Simulation summary

According to r2SCAN ΔSCF on r2SCAN+rVV10 geometries, a Zr atom (in C8H25N4Zr; bonded to 4 N, and to O of the surface) of reacted Zr(NMe2)4 (turned into C8H25N4Zr (with H from the slab, on O)) on (OH + H)/Si0.5Ge0.5(100) (Si–OH and Ge–H on each dimer, alternate sides of the row) (areal coverage of 0.82 per square nanometer) (remark: not checked against measurements; one random arrangement of the alloy; other products may be lower; less sure for a transition metal in a compound) has an initial-state part of the Zr 3d5/2 shift (relative to Zr bonded to 4 N in gaseous Zr(NMe2)4) of 0.79 eV.